| Crystal | Symmetry | Functional | ΔE_f [eV atom⁻¹] |
|---|---|---|---|
| Tl3TiSb3S8 | R-3m | r2SCAN+rVV10 | -0.60 |
| ThCu3Al2 | Cmmm | DFT-r2SCAN | -0.42 |
| Pd2PtTe4 | C2/m | DFT-r2SCAN | -0.31 |
| ZrCo8Zn3 | P3m1 | DFT-r2SCAN | -0.03 |
| Cs2ReCl4F2 | C2/m | r2SCAN+rVV10 | -2.05 |
| NH4H2PO3 | P21/c | r2SCAN+rVV10 | -1.10 |
| KBaBP2O8 | Cc | DFT-r2SCAN | -2.75 |
| CrHfF6 | I4/mmm | r2SCAN+U | -3.54 |
| C8H10O3 | P-1 | r2SCAN+rVV10 | -0.35 |
| LaPt2SbAs | P4/nmm | DFT-r2SCAN | -1.04 |
| C14H15ClN2 | P21 | r2SCAN+rVV10 | -0.05 |
| K10SrSi12 | I-43m | DFT-r2SCAN | -0.07 |